[RPBE//rev-vdW-DF2] decomposition of surface-bound BH3 to surface-bound BH2 and H on Mo(110) with 10.7 coadsorbed F atoms per nm², surface cell area 1.12 nm² (remark: the layer rearranges into a higher form than its reference, and a lower one may exist; the layer has a lower arrangement that the search missed): activation barrier relative to the adsorbed reactant = 0.17 eV, transition-state energy relative to the separately adsorbed products = 0.49 eV
[r²SCAN+rVV10//rev-vdW-DF2] the reaction Ni(CH2CHCH2)(Cp)* → Ni(CH2CHCH2)* + (Cp)* on Ni/Si-terminated NiSi(010) (axes b < a < c) (remark: the same calculation in rev-vdW-DF2 missed its lab check; the path may rise further; only an estimate, as no saddle converged): activation barrier relative to the adsorbed reactant = 0.12 eV, apparent activation energy relative to the gas-phase reactant = -2.40 eV
[r²SCAN+rVV10//rev-vdW-DF2] the reaction CHCCHCCHCHO* → CHCCHCCHCO* + H* on Ru(0001) (remark: the same calculation in rev-vdW-DF2 missed its lab check): activation barrier relative to the adsorbed reactant = 0.07 eV, apparent activation energy relative to the gas-phase reactant = -7.06 eV
[optB88-vdW//rev-vdW-DF2] reaction Ti(N(CH3)2)(Cp)* → Ti(N(CH3)2)* + (Cp)* on Si-terminated TiSi(210) (axes b < c < a) (remark: the same calculation in rev-vdW-DF2 missed its lab check): activation barrier relative to the adsorbed reactant = 2.11 eV
[optB88-vdW//rev-vdW-DF2] elementary step *Al(N(CH3)2)(Me-amd) → *Al(Me-amd) + *N(CH3)2 over Al/Ni-terminated NiAl(110), Me-amd: N,N'-dimethylacetamidinate (remark: the same calculation in rev-vdW-DF2 missed its lab check): activation barrier relative to the adsorbed reactant = 1.09 eV
[rev-vdW-DF2] the reaction CH2CC* → CHCC* + H* on Ir(211) (remark: this method missed its lab check): activation barrier relative to the adsorbed reactant = 1.15 eV
[optB88-vdW//rev-vdW-DF2] the reaction MoOI3* → MoOI2* + I* on Si-terminated hexagonal MoSi2(10-11) (remark: the same calculation in rev-vdW-DF2 missed its lab check; the surface itself rearranges): activation barrier relative to the adsorbed reactant = 0.01 eV
[r²SCAN+rVV10//rev-vdW-DF2] the reaction CH3NCH* → CH3N* + CH* on Si-terminated C49-TiSi2(021) (axes a < c < b) (remark: the same calculation in rev-vdW-DF2 missed its lab check): activation barrier relative to the adsorbed reactant = 0.75 eV
[optB88-vdW//rev-vdW-DF2] CH2N(ads) → CH2(ads) + N(ads) on CoAl(110) with mixed Al/Co termination (remark: the same calculation in rev-vdW-DF2 missed its lab check): activation barrier relative to the adsorbed reactant = 1.85 eV
[RPBE//rev-vdW-DF2] reaction Ti(Cp)* → Ti(cyclo[CCHCHCHCH])* + H* on N/Ti-terminated TiN(100): activation barrier relative to the adsorbed reactant = 1.83 eV
[optB88-vdW//rev-vdW-DF2] the reaction CH3CH(CH3)NC(CH3)N* → CH3C(CH3)NC(CH3)N* + H* on Cu(111) (remark: the same calculation in rev-vdW-DF2 missed its lab check): activation barrier relative to the adsorbed reactant = 1.02 eV
[rev-vdW-DF2] the reaction H2* → 2 H* on Rh(111) precovered with 2.0 CH2CHCH2 per nm², 1.01 nm² cell (remark: this method missed its lab check on clean surfaces' barriers; it may split as it lands): activation barrier relative to the adsorbed reactant = 0.01 eV
[optB88-vdW//rev-vdW-DF2] ScCl2(ads) → ScCl(ads) + Cl(ads) on Al3Sc(111) with mixed Al/Sc termination (remark: the same calculation in rev-vdW-DF2 missed its lab check; the top lies below the separated reactants or products): activation barrier relative to the adsorbed reactant = 0.88 eV
[RPBE//rev-vdW-DF2] the reaction CH3OH* → CH2OH* + H* on Al/Ir-terminated IrAl(110): activation barrier relative to the adsorbed reactant = 1.01 eV, apparent activation energy relative to the gas-phase reactant = 0.76 eV
[optB88-vdW//rev-vdW-DF2] the reaction AlH2(Cp)* → AlH2* + (Cp)* on Al-terminated RuAl(100) (remark: the same calculation in rev-vdW-DF2 missed its lab check): activation barrier relative to the adsorbed reactant = 0.73 eV, apparent activation energy relative to the gas-phase reactant = -1.77 eV
[r²SCAN+rVV10//rev-vdW-DF2] elementary step CH3C(O)CHC(CH)O* + * → CH3C(O)CHC(C)O* + H* on CoSi2(111) with Si termination (remark: the same calculation in rev-vdW-DF2 missed its lab check; the surface itself rearranges): activation barrier relative to the adsorbed reactant = 1.13 eV